adsorbed Au monomer at a type-B step (triangular microfacet) on Ag(111) by r2SCAN+rVV10 -> distance to the nearest Ag atom at the step's foot 2.71 angstrom, qB at the foot of the step -0.35 e, absolute Hirshfeld spin moment at the foot of the step 0.00 Bohr magnetons